Relaxed structures from a DFT study of these cases:
- an O vacancy with added H near the interface of amorphous Al2O3 on β-Ga2O3(-201)
- an O vacancy near the interface of amorphous Al2O3 on β-Ga2O3(-201)

They can include metastable forms and reference structures, such as a clean host or a free molecule. Learned potentials proposed many of the starting structures, and made any amorphous part.

A periodic cell (Al48Ga60HO161, charge +3), relaxed in r2SCAN:
270
Lattice="10.5862 0 0 0.3246 10.5813 0 0 0 25.3893" pbc="T T T"
Al 0.43 9.914 0.041
Ga 5.95 8.673 0.136
Ga 3.657 6.646 0.236
Ga 7.797 0.138 0.426
Ga 9.856 2.222 0.383
Ga 1.663 4.221 0.481
O 3.357 4.846 0.817
O 5.427 6.936 0.778
O 7.586 9.064 1.03
O 0.963 2.65 1.096
O 0.378 5.512 1.073
O 4.748 9.949 1.101
O 9.559 0.452 1.184
O 3.866 1.907 1.247
O 6.185 4.018 1.165
O 8.371 6.136 1.165
O 6.633 1.435 1.257
O 2.588 7.693 1.279
O 10.468 8.483 1.303
O 1.825 10.421 1.317
O 8.787 3.386 1.388
Ga 6.44 5.881 2.022
Ga 4.326 3.758 2.093
Ga 2.065 1.591 2.246
Ga 1.024 7.182 2.248
Ga 8.674 8.018 2.189
Ga 3.197 9.27 2.168
Ga 5.054 0.789 2.426
Ga 7.256 2.897 2.487
Ga 9.369 4.944 2.474
Ga 10.829 10.105 2.64
O 4.925 5.305 3.13
O 2.748 3.208 3.165
O 7.105 7.354 3.158
O 3.306 0.376 3.303
O 5.496 2.518 3.34
O 9.886 6.71 3.261
O 7.66 4.631 3.36
O 2.059 6.03 3.435
O 4.271 8.187 3.424
O 1.479 8.823 3.408
O 0.616 1.068 3.499
O 9.246 9.438 3.46
O 6.442 10.254 3.516
O 8.315 1.766 3.603
O 10.507 3.927 3.572
Ga 3.773 6.492 3.956
Ga 5.974 8.531 4.012
Ga 1.646 4.356 4.071
Ga 7.784 0.099 4.152
Ga 9.999 2.262 4.152
Ga 9.762 6.874 5.127
Ga 3.2 0.51 5.156
Ga 5.386 2.641 5.194
Ga 7.569 4.763 5.205
Ga 1.389 8.944 5.244
O 4.893 0.959 5.74
O 9.267 5.208 5.75
O 7.075 3.084 5.774
O 0.848 7.278 5.764
O 3.066 9.43 5.775
O 1.497 4.483 5.945
O 3.667 6.601 5.876
O 5.863 8.706 5.906
O 7.691 0.259 6.001
O 2.075 1.705 5.975
O 9.879 2.387 6.007
O 4.234 3.833 5.954
O 6.42 5.954 5.955
O 8.619 8.048 5.954
O 10.805 10.158 5.986
Ga 4.861 5.379 6.929
Ga 7.061 7.486 6.941
Ga 4.107 8.345 6.943
Ga 0.515 1.126 6.97
Ga 8.115 2.022 7.011
Ga 2.689 3.245 6.962
Ga 10.302 4.139 6.987
Ga 1.91 6.229 6.955
Ga 9.243 9.583 6.965
Ga 6.262 10.479 6.971
O 9.331 0.767 8.003
O 6.561 1.437 8.029
O 0.939 2.895 8.003
O 8.751 3.56 8.037
O 3.119 5.018 7.996
O 0.368 5.65 8.031
O 5.288 7.118 7.983
O 2.543 7.765 7.987
O 7.472 9.226 7.987
O 4.73 9.881 8.004
O 1.536 0.075 8.245
O 3.714 2.208 8.246
O 5.884 4.338 8.243
O 8.08 6.442 8.238
O 10.264 8.542 8.248
Ga 3.247 0.506 8.744
Ga 5.412 2.649 8.772
Ga 7.587 4.763 8.77
Ga 9.787 6.852 8.766
Ga 1.391 8.959 8.757
Ga 9.235 0.883 9.836
Ga 0.838 3.027 9.841
Ga 3.015 5.149 9.839
Ga 5.196 7.243 9.828
Ga 7.373 9.356 9.826
O 0.32 1.364 10.449
O 2.508 3.495 10.481
O 4.681 5.599 10.498
O 6.87 7.698 10.458
O 9.04 9.812 10.471
O 3.135 0.643 10.629
O 8.084 2.079 10.642
O 4.04 8.419 10.645
O 1.269 9.082 10.64
O 6.219 10.558 10.614
O 5.314 2.785 10.667
O 10.28 4.221 10.653
O 7.511 4.886 10.663
O 1.882 6.317 10.72
O 9.69 6.985 10.662
Ga 1.376 0.278 11.612
Ga 6.514 1.509 11.601
Ga 8.718 3.625 11.593
Ga 4.669 9.975 11.59
Ga 3.56 2.4 11.654
Ga 5.749 4.518 11.682
Ga 0.302 5.756 11.652
Ga 7.923 6.628 11.663
Ga 2.483 7.882 11.654
Ga 10.109 8.724 11.651
O 4.757 1.16 12.679
O 2.022 1.806 12.696
O 6.983 3.286 12.703
O 9.168 5.406 12.741
O 6.39 6.041 12.733
O 8.566 8.128 12.734
O 2.89 9.619 12.655
O 10.739 10.263 12.675
O 4.202 3.936 12.785
O 0.694 7.532 12.797
O 7.518 0.471 12.892
O 9.749 2.593 12.867
O 5.697 8.93 12.868
O 1.299 4.714 12.97
O 3.475 6.878 13.026
Ga 9.242 0.903 13.321
Ga 0.855 2.997 13.436
Ga 3.002 5.169 13.41
Ga 5.216 7.258 13.43
Ga 7.399 9.348 13.395
Al 4.667 1.191 14.442
Al 2.778 9.787 14.396
Al 6.987 3.358 14.457
Al 9.256 5.39 14.483
Al 0.532 7.735 14.569
O 4.439 10.166 14.933
O 6.253 1.806 14.999
O 8.626 3.813 15.027
O 1.294 0.337 15.131
O 9.088 1.018 15.2
O 0.23 6.017 15.167
O 2.128 8.319 15.155
O 3.535 2.323 15.287
O 0.753 3.073 15.333
O 5.88 4.554 15.274
O 5.413 7.357 15.302
O 7.278 9.484 15.277
O 3.042 5.051 15.36
O 9.976 8.832 15.417
O 8.187 6.348 15.62
Al 4.3 3.854 15.778
Al 1.868 1.789 16.006
Al 7.265 0.676 16.093
Al 6.457 6.144 16.104
Al 5.541 9.073 16.121
Al 10.592 10.439 16.114
Al 9.543 2.691 16.22
Al 1.559 5.407 16.313
Al 8.522 8.532 16.581
O 7.84 2.285 17.015
Al 2.335 8.439 16.957
O 5.638 0.128 17.058
O 0.079 1.478 17.142
O 3.961 9.089 17.234
Al 8.81 5.723 17.275
O 1.573 6.889 17.319
O 6.758 7.96 17.31
O 8.667 10.26 17.274
O 9.869 4.292 17.368
O 1.051 9.586 17.432
O 2.603 1.122 17.542
O 4.808 3.661 17.507
O 7.145 5.067 17.634
O 9.435 7.307 17.678
O 1.997 4.301 17.776
Al 4.076 0.162 17.924
Al 6.619 3.285 17.868
Al 1.054 0.538 18.322
Al 0.439 4.202 18.71
Al 3.566 4.177 18.692
Al 0.389 7.494 18.766
Al 7.721 0.55 18.853
O 6.472 1.966 19.076
Al 6.584 8.248 19.101
H 7.143 5.967 19.169
O 0.224 5.771 19.527
O 4.091 5.588 19.579
O 2.073 7.972 19.596
O 4.325 0.457 19.666
O 7.401 6.735 19.72
O 4.888 8.352 19.673
O 7.51 9.606 19.673
O 0.553 2.876 19.817
O 9.075 0.747 19.891
O 10.272 8.634 19.931
O 1.125 0.207 19.971
O 3.437 2.957 19.953
Al 3.561 7.203 20.102
Al 5.127 2.102 20.306
Al 4.387 9.719 20.806
Al 10.48 1.283 20.934
Al 1.951 3.03 20.913
O 5.776 3.741 20.929
Al 1.197 9.144 20.894
Al 9.02 9.614 20.9
Al 4.968 5.297 21.343
Al 0.297 5.793 21.311
Al 7.953 6.468 21.445
O 1.635 4.636 21.688
O 9.199 5.203 21.764
O 4.057 6.859 21.76
O 2.888 9.425 21.767
O 8.59 8.025 21.905
O 10.557 10.247 21.919
O 5.366 1.486 21.965
O 1.543 1.785 21.999
O 0.869 7.314 21.978
O 6.358 6.222 22.077
O 5.538 9.311 22.058
O 9.475 2.213 22.226
O 8.109 10.567 22.294
O 4.232 4.374 22.73
Al 6.129 0.071 22.756
Al 5.583 3.137 22.788
Al 5.454 7.647 22.838
Al 8.867 3.725 22.912
Al 9.219 0.656 23.247
Al 2.609 4.744 23.213
O 7.166 3.703 23.48
Al 3.074 9.406 23.579
Al 1.71 1.702 23.736
Al 0.953 7.363 23.726
Al 8.595 8.278 23.685
O 6.888 7.953 23.984
O 3.038 0.521 24.115
O 2.03 3.393 24.177
O 2.174 6.141 24.206
O 9.834 7.029 24.214
O 4.241 8.151 24.169
O 1.487 8.95 24.245
O 0.199 1.013 24.371
O 5.255 2.41 24.412
O 9.738 4.173 24.381
O 9.375 9.72 24.391
O 6.178 10.489 24.5
O 8.239 1.665 24.666
Al 4.473 0.96 25.166
Al 6.803 2.876 25.167
Al 9.562 5.657 25.3

A periodic cell (Al48Ga60HO161, charge +3), relaxed in r2SCAN:
270
Lattice="10.5862 0 0 0.3246 10.5813 0 0 0 25.3893" pbc="T T T"
Al 0.455 9.895 0.042
Ga 5.97 8.637 0.111
Ga 3.682 6.622 0.252
Ga 7.803 0.108 0.412
Ga 9.87 2.187 0.392
Ga 1.682 4.191 0.505
O 3.377 4.823 0.826
O 5.45 6.911 0.779
O 7.602 9.032 1.015
O 0.969 2.624 1.106
O 0.398 5.488 1.073
O 4.771 9.931 1.094
O 9.569 0.424 1.179
O 3.885 1.888 1.245
O 6.198 4 1.165
O 8.392 6.117 1.158
O 6.652 1.414 1.252
O 2.604 7.678 1.276
O 10.49 8.463 1.296
O 1.841 10.406 1.319
O 8.789 3.372 1.362
Ga 6.455 5.861 2.032
Ga 4.344 3.736 2.099
Ga 8.687 7.999 2.184
Ga 3.216 9.255 2.164
Ga 2.08 1.57 2.252
Ga 1.04 7.171 2.256
Ga 5.067 0.77 2.43
Ga 7.268 2.879 2.486
Ga 9.38 4.931 2.472
Ga 10.841 10.088 2.64
O 4.937 5.289 3.136
O 2.755 3.193 3.163
O 7.119 7.337 3.16
O 3.318 0.362 3.304
O 5.507 2.504 3.339
O 9.896 6.699 3.257
O 7.671 4.617 3.353
O 2.072 6.014 3.431
O 4.285 8.17 3.418
O 1.488 8.809 3.409
O 0.625 1.051 3.501
O 9.256 9.423 3.454
O 6.457 10.236 3.511
O 8.33 1.75 3.593
O 10.516 3.91 3.562
Ga 3.783 6.479 3.963
Ga 5.986 8.516 4.015
Ga 1.653 4.343 4.073
Ga 7.796 0.085 4.152
Ga 10.011 2.248 4.156
Ga 9.755 6.878 5.126
Ga 3.194 0.511 5.159
Ga 5.38 2.643 5.195
Ga 7.563 4.765 5.201
Ga 1.383 8.945 5.246
O 4.89 0.959 5.733
O 9.263 5.207 5.739
O 7.073 3.084 5.763
O 0.843 7.277 5.758
O 3.061 9.43 5.771
O 1.491 4.483 5.942
O 6.412 5.957 5.949
O 3.663 6.601 5.875
O 8.609 8.052 5.948
O 5.857 8.706 5.904
O 7.686 0.261 5.997
O 2.067 1.71 5.974
O 9.875 2.39 6.005
O 4.228 3.836 5.951
O 10.798 10.16 5.985
Ga 4.855 5.382 6.934
Ga 7.053 7.488 6.944
Ga 4.1 8.349 6.945
Ga 0.505 1.132 6.974
Ga 8.106 2.027 7.008
Ga 2.681 3.25 6.967
Ga 10.293 4.143 6.986
Ga 1.902 6.231 6.954
Ga 9.233 9.586 6.968
Ga 6.253 10.483 6.97
O 9.32 0.777 7.999
O 6.551 1.444 8.027
O 0.926 2.904 8.006
O 8.741 3.566 8.034
O 3.107 5.022 7.995
O 0.357 5.654 8.028
O 5.278 7.123 7.982
O 2.531 7.771 7.981
O 7.46 9.232 7.984
O 4.718 9.89 8.002
O 1.527 0.082 8.243
O 3.708 2.214 8.242
O 5.88 4.341 8.239
O 8.073 6.442 8.232
O 10.253 8.542 8.241
Ga 3.235 0.516 8.748
Ga 5.402 2.656 8.778
Ga 7.58 4.768 8.781
Ga 9.777 6.854 8.772
Ga 1.378 8.966 8.751
Ga 9.204 0.915 9.832
Ga 0.805 3.055 9.846
Ga 2.987 5.162 9.839
Ga 5.175 7.258 9.832
Ga 7.347 9.372 9.824
O 0.29 1.39 10.447
O 2.481 3.507 10.48
O 4.655 5.611 10.487
O 6.849 7.714 10.453
O 9.016 9.839 10.452
O 3.104 0.671 10.631
O 8.062 2.109 10.648
O 4.008 8.442 10.629
O 1.245 9.101 10.629
O 6.192 10.577 10.614
O 5.29 2.803 10.669
O 10.248 4.243 10.67
O 7.491 4.907 10.67
O 1.849 6.326 10.716
O 9.666 6.998 10.66
Ga 1.344 0.306 11.605
Ga 6.487 1.536 11.599
Ga 8.689 3.659 11.624
Ga 2.456 7.895 11.639
Ga 10.083 8.748 11.627
Ga 4.636 9.994 11.586
Ga 3.522 2.422 11.668
Ga 5.721 4.541 11.684
Ga 0.265 5.777 11.679
Ga 7.901 6.644 11.68
O 2.857 9.651 12.64
O 4.722 1.181 12.681
O 1.973 1.831 12.725
O 6.961 3.309 12.707
O 6.346 6.071 12.716
O 8.542 8.173 12.696
O 10.712 10.286 12.663
O 4.17 3.952 12.78
O 9.14 5.443 12.789
O 0.678 7.552 12.77
O 7.486 0.496 12.884
O 9.71 2.623 12.897
O 5.649 8.946 12.864
O 1.277 4.728 12.977
O 3.446 6.895 13.01
Ga 9.212 0.92 13.309
Ga 2.976 5.191 13.406
Ga 7.356 9.368 13.354
Ga 0.805 3.034 13.476
Ga 5.181 7.274 13.452
Al 4.633 1.216 14.445
Al 2.737 9.846 14.374
Al 6.96 3.395 14.462
Al 0.529 7.75 14.532
Al 9.168 5.514 14.573
O 4.392 10.198 14.945
O 6.219 1.833 15.001
O 8.573 3.904 15.089
O 2.131 8.344 15.107
O 1.234 0.334 15.183
O 9.043 1.063 15.183
O 5.822 4.583 15.213
O 0.215 6.056 15.16
O 7.24 9.492 15.235
O 3.477 2.342 15.281
O 5.335 7.368 15.32
O 0.681 3.109 15.404
O 2.998 5.07 15.357
O 8.08 6.65 15.43
O 9.977 8.852 15.359
Al 4.268 3.877 15.75
Al 1.821 1.799 16.019
Al 7.239 0.666 16.069
Al 6.479 6.16 16.069
Al 5.535 9.066 16.121
Al 10.448 10.453 16.141
Al 9.458 2.736 16.248
Al 1.514 5.441 16.299
Al 8.458 8.363 16.359
Al 2.399 8.432 16.862
O 5.639 0.126 17.042
O 7.811 2.263 17.014
O 10.614 1.464 17.181
O 8.699 10.229 17.201
O 1.574 6.938 17.293
O 6.754 7.942 17.286
O 3.966 9.097 17.251
O 2.571 1.097 17.543
O 4.761 3.619 17.475
O 7.038 5.061 17.504
O 1.007 9.49 17.49
O 9.438 7.346 17.61
O 9.655 4.389 17.694
Al 6.585 3.294 17.832
O 1.952 4.301 17.764
Al 4.084 0.171 17.915
Al 8.554 5.856 18.08
Al 1.037 0.535 18.337
Al 0.343 7.969 18.456
Al 0.437 4.116 18.723
Al 3.55 4.14 18.672
Al 7.74 0.52 18.81
O 6.471 1.955 19.052
Al 6.721 8.117 19.087
H 1.296 6.289 19.506
O 7.758 6.632 19.548
O 4.063 5.542 19.579
O 0.484 5.716 19.642
O 2.078 7.869 19.61
O 7.551 9.565 19.646
O 4.342 0.425 19.657
O 4.994 8.275 19.672
O 9.097 0.727 19.866
O 0.594 2.825 19.854
O 3.447 2.927 19.947
O 10.297 8.653 19.923
O 1.151 0.152 19.971
Al 3.628 7.182 20.094
Al 5.152 2.074 20.298
Al 4.46 9.67 20.779
Al 10.508 1.246 20.937
O 5.791 3.7 20.933
Al 1.225 9.089 20.929
Al 9.027 9.612 20.893
Al 1.992 2.993 20.951
Al 5.015 5.27 21.313
Al 8.044 6.465 21.305
Al 0.358 5.75 21.462
O 9.259 5.17 21.729
O 2.944 9.379 21.743
O 1.688 4.586 21.766
O 4.095 6.825 21.759
O 6.426 6.26 21.901
O 8.648 8.007 21.888
O 10.582 10.222 21.92
O 5.386 1.458 21.96
O 1.58 1.737 22.018
O 0.912 7.311 22.015
O 5.586 9.29 22.054
O 9.505 2.186 22.222
O 8.136 10.558 22.283
Al 6.158 0.056 22.754
Al 5.621 3.11 22.782
O 4.31 4.384 22.758
Al 5.511 7.615 22.8
Al 8.895 3.698 22.903
Al 9.246 0.629 23.248
Al 2.69 4.708 23.268
O 7.199 3.692 23.475
Al 3.13 9.381 23.563
Al 8.63 8.235 23.666
Al 1.747 1.668 23.755
Al 1.003 7.355 23.771
O 6.925 7.888 23.965
O 3.082 0.493 24.112
O 2.091 3.352 24.209
O 2.221 6.123 24.222
O 9.88 7.001 24.212
O 4.297 8.132 24.155
O 1.538 8.947 24.248
O 0.225 0.989 24.377
O 5.298 2.376 24.406
O 9.777 4.165 24.355
O 9.4 9.687 24.38
O 6.221 10.455 24.499
O 8.264 1.64 24.658
Al 4.511 0.933 25.173
Al 6.836 2.862 25.172
Al 9.586 5.632 25.298

A periodic cell (Al48Ga60HO161, charge +3), relaxed in r2SCAN:
270
Lattice="10.5862 0 0 0.3246 10.5813 0 0 0 25.3893" pbc="T T T"
Al 0.438 9.934 0.042
Ga 5.95 8.675 0.124
Ga 3.664 6.654 0.239
Ga 7.803 0.149 0.425
Ga 9.864 2.238 0.383
Ga 1.673 4.232 0.479
O 3.366 4.854 0.821
O 5.432 6.943 0.781
O 7.598 9.062 1.009
O 0.973 2.66 1.093
O 0.39 5.52 1.08
O 4.755 9.956 1.099
O 9.566 0.467 1.186
O 3.875 1.916 1.246
O 6.194 4.026 1.165
O 8.378 6.143 1.168
O 6.639 1.439 1.259
O 2.594 7.702 1.279
O 10.475 8.495 1.305
O 1.832 10.432 1.317
O 8.794 3.397 1.393
Ga 6.445 5.888 2.025
Ga 4.332 3.763 2.095
Ga 2.07 1.598 2.245
Ga 1.029 7.19 2.249
Ga 8.678 8.025 2.188
Ga 3.204 9.278 2.167
Ga 5.06 0.794 2.426
Ga 7.261 2.903 2.487
Ga 9.373 4.952 2.482
Ga 10.833 10.111 2.64
O 4.931 5.311 3.132
O 2.753 3.213 3.166
O 7.11 7.362 3.156
O 3.311 0.381 3.302
O 5.501 2.524 3.34
O 9.89 6.717 3.263
O 7.663 4.636 3.363
O 2.063 6.036 3.437
O 4.275 8.192 3.425
O 1.482 8.829 3.408
O 0.621 1.075 3.498
O 9.248 9.445 3.457
O 6.447 10.257 3.513
O 8.318 1.772 3.604
O 10.511 3.932 3.575
Ga 3.777 6.497 3.957
Ga 5.978 8.536 4.012
Ga 1.651 4.361 4.071
Ga 7.787 0.105 4.152
Ga 10.003 2.266 4.153
Ga 9.763 6.875 5.129
Ga 3.201 0.51 5.155
Ga 5.386 2.642 5.194
Ga 7.569 4.763 5.207
Ga 1.39 8.944 5.244
O 4.894 0.959 5.738
O 7.075 3.085 5.775
O 9.267 5.209 5.751
O 0.849 7.279 5.765
O 3.066 9.431 5.775
O 1.498 4.484 5.946
O 3.668 6.602 5.877
O 5.863 8.706 5.906
O 7.69 0.259 6
O 2.074 1.704 5.975
O 9.879 2.387 6.007
O 4.233 3.833 5.955
O 6.419 5.954 5.956
O 8.618 8.048 5.953
O 10.804 10.157 5.984
Ga 4.86 5.378 6.93
Ga 7.06 7.486 6.941
Ga 4.106 8.345 6.943
Ga 0.514 1.124 6.968
Ga 8.114 2.021 7.011
Ga 2.688 3.244 6.962
Ga 10.302 4.138 6.987
Ga 1.909 6.228 6.956
Ga 9.242 9.582 6.963
Ga 6.26 10.478 6.97
O 9.329 0.764 8.001
O 6.559 1.435 8.028
O 0.936 2.892 8.002
O 8.749 3.559 8.036
O 3.117 5.016 7.997
O 0.367 5.648 8.033
O 5.286 7.116 7.983
O 2.542 7.763 7.988
O 7.47 9.223 7.986
O 4.729 9.88 8.004
O 1.534 0.072 8.245
O 3.711 2.205 8.245
O 5.881 4.336 8.242
O 8.078 6.44 8.237
O 10.262 8.539 8.246
Ga 3.244 0.503 8.744
Ga 5.409 2.646 8.77
Ga 7.584 4.761 8.769
Ga 9.785 6.849 8.766
Ga 1.388 8.956 8.757
Ga 9.23 0.873 9.834
Ga 0.832 3.018 9.839
Ga 3.009 5.14 9.839
Ga 5.191 7.237 9.829
Ga 7.369 9.347 9.825
O 0.313 1.356 10.449
O 2.501 3.486 10.479
O 4.676 5.592 10.496
O 6.865 7.69 10.458
O 9.036 9.803 10.468
O 3.128 0.635 10.629
O 8.078 2.071 10.631
O 4.033 8.412 10.646
O 1.264 9.072 10.641
O 6.212 10.547 10.613
O 5.307 2.775 10.664
O 10.274 4.213 10.651
O 7.506 4.88 10.662
O 1.879 6.307 10.728
O 9.685 6.977 10.662
Ga 1.369 0.269 11.612
Ga 6.509 1.5 11.593
Ga 8.711 3.614 11.584
Ga 4.663 9.966 11.592
Ga 3.552 2.389 11.654
Ga 5.74 4.51 11.679
Ga 0.294 5.747 11.652
Ga 7.916 6.619 11.665
Ga 2.479 7.875 11.656
Ga 10.103 8.714 11.651
O 4.749 1.146 12.679
O 2.011 1.796 12.695
O 6.978 3.27 12.687
O 9.161 5.397 12.742
O 6.383 6.032 12.735
O 8.56 8.121 12.733
O 2.882 9.61 12.655
O 10.732 10.252 12.676
O 4.188 3.926 12.773
O 0.686 7.523 12.802
O 7.515 0.462 12.883
O 9.736 2.585 12.866
O 5.69 8.918 12.871
O 1.287 4.705 12.973
O 3.471 6.871 13.032
Ga 9.237 0.892 13.321
Ga 0.843 2.987 13.436
Ga 2.991 5.161 13.402
Ga 5.212 7.249 13.442
Ga 7.392 9.342 13.39
Al 4.66 1.163 14.443
Al 6.978 3.327 14.437
Al 2.767 9.774 14.396
Al 9.25 5.38 14.483
Al 0.522 7.725 14.573
O 4.43 10.14 14.937
O 6.249 1.785 14.991
O 8.606 3.806 15.034
O 1.274 0.31 15.14
O 9.076 1.009 15.198
O 5.839 4.512 15.206
O 0.222 6.006 15.176
O 2.122 8.303 15.156
O 3.516 2.296 15.274
O 0.732 3.052 15.332
O 5.424 7.328 15.321
O 7.272 9.481 15.271
O 3.026 5.037 15.353
O 9.963 8.802 15.441
O 8.179 6.355 15.608
Al 4.273 3.827 15.759
Al 1.846 1.766 16.001
Al 6.443 6.049 16.046
Al 7.256 0.664 16.092
Al 5.551 9.056 16.145
Al 10.553 10.42 16.142
Al 9.532 2.676 16.225
Al 1.556 5.411 16.315
Al 8.485 8.523 16.578
O 5.63 0.143 17.048
O 7.834 2.256 17.034
Al 2.338 8.443 16.95
O 0.067 1.462 17.148
O 3.961 9.086 17.247
Al 8.754 5.681 17.265
O 1.566 6.896 17.322
O 6.769 8.043 17.337
O 8.685 10.253 17.265
O 9.845 4.277 17.384
O 1.04 9.566 17.45
O 2.59 1.114 17.539
O 4.783 3.654 17.485
O 7.101 5.033 17.523
O 9.39 7.268 17.732
O 1.983 4.311 17.775
Al 4.072 0.17 17.918
Al 6.601 3.292 17.855
Al 1.047 0.528 18.327
Al 0.428 4.212 18.715
Al 3.56 4.184 18.681
Al 7.734 0.598 18.841
Al 0.431 7.504 18.77
O 6.461 1.988 19.076
Al 6.586 8.295 19.122
H 8.469 7.145 19.172
O 0.241 5.784 19.537
O 4.08 5.591 19.582
O 2.08 7.98 19.609
O 4.321 0.461 19.661
O 7.659 6.916 19.695
O 4.899 8.348 19.697
O 7.503 9.677 19.683
O 0.558 2.893 19.828
O 9.096 0.777 19.878
O 3.438 2.964 19.945
O 10.263 8.632 19.929
O 1.131 0.21 19.976
Al 3.565 7.206 20.116
Al 5.123 2.109 20.307
Al 4.388 9.735 20.812
Al 10.493 1.307 20.934
Al 1.963 3.045 20.916
O 5.772 3.736 20.941
Al 1.194 9.154 20.908
Al 9.017 9.657 20.912
Al 4.988 5.305 21.317
Al 0.329 5.807 21.321
Al 8.018 6.541 21.43
O 1.665 4.652 21.693
O 9.23 5.245 21.782
O 4.053 6.857 21.774
O 2.894 9.436 21.774
O 6.383 6.295 21.935
O 10.56 10.272 21.917
O 5.345 1.494 21.968
O 1.557 1.798 21.999
O 0.886 7.334 21.986
O 8.637 8.086 21.957
O 5.548 9.328 22.057
O 9.491 2.243 22.227
O 7.787 0.047 22.289
O 4.271 4.415 22.75
Al 6.133 0.093 22.753
Al 5.593 3.15 22.783
Al 5.464 7.659 22.815
Al 8.88 3.756 22.91
Al 9.223 0.686 23.248
Al 2.641 4.767 23.217
O 7.176 3.731 23.477
Al 3.085 9.42 23.585
Al 1.723 1.719 23.737
Al 0.964 7.379 23.736
Al 8.604 8.286 23.727
O 6.891 7.927 23.977
O 3.048 0.536 24.119
O 2.051 3.41 24.174
O 2.186 6.156 24.213
O 9.851 7.043 24.236
O 4.257 8.167 24.166
O 1.495 8.968 24.249
O 0.208 1.031 24.37
O 5.274 2.415 24.409
O 9.749 4.183 24.388
O 9.378 9.746 24.395
O 6.19 10.491 24.497
O 8.247 1.686 24.67
Al 4.488 0.969 25.166
Al 6.817 2.896 25.163
Al 9.575 5.665 25.31
